Calculated properties

[optB88-vdW//rev-vdW-DF2] the reaction HF* → F* + H* on Al/Ni-terminated NiAl(110) (remark: the same calculation in rev-vdW-DF2 missed its lab check): energy barrier for the surface reaction from the adsorbed initial state = 0.11 eV, ETS − E(gas-phase reactant) = -0.13 eV
[RPBE//rev-vdW-DF2] reaction cyclo[CH(SiH3)CHCHCHCH]* → cyclo[CH(SiH2)CHCHCHCH]* + H* on Si-terminated TiSi(210) (axes b < c < a): energy barrier for the surface reaction from the adsorbed initial state = 0.37 eV, ETS − E(gas-phase reactant) = 0.03 eV
[r2SCAN+rVV10//rev-vdW-DF2] the reaction C2H5* → CH3CH* + H* on Si-terminated C54-TiSi2(111) (remark: the same calculation in rev-vdW-DF2 missed its lab check): energy barrier for the surface reaction from the adsorbed initial state = 0.92 eV
[RPBE//rev-vdW-DF2] CH₃CHC* → CH₂CHC* + H* on Co(0001): energy barrier for the surface reaction from the adsorbed initial state = 1.13 eV
[rev-vdW-DF2] elementary step Hf(NH)Cl₄* → Hf(NH)Cl₃* + Cl* at the Hf/N-terminated (100) surface of HfN (remark: this method missed its lab check; the program warned about an electronic state; the barrier may be too low, as DFT didn't follow the whole path): energy barrier for the surface reaction from the adsorbed initial state = 0.53 eV
[r2SCAN+rVV10//rev-vdW-DF2] the reaction CH3CH2CH* → CH3CH2C* + H* on Ru(10-15) (remark: the same calculation in rev-vdW-DF2 missed its lab check): energy barrier for the surface reaction from the adsorbed initial state = 0.11 eV
[r2SCAN+rVV10//rev-vdW-DF2] C5H7O2* (acac) → CH₃CCHC(CH₃)O* + O* on mixed Al/Ir-terminated IrAl(110), acac: acetylacetonate (remark: the same calculation in rev-vdW-DF2 missed its lab check): energy barrier for the surface reaction from the adsorbed initial state = 0.38 eV
[optB88-vdW//rev-vdW-DF2] reaction Rh(CH₂CHCH₂)(CH₂CCH₂)* → Rh(CH₂CHCH₂)* + CH₂CCH₂* on Si-terminated MnP-type RhSi(011) (axes b < a < c) (remark: the same calculation in rev-vdW-DF2 missed its lab check): energy barrier for the surface reaction from the adsorbed initial state = 0.94 eV